GaAl2PAs2 (space group Immm), (001) surface, 17.0 Å film / PET-OMAD-S (machine-learned potential) / E_surf 0.79 J/m2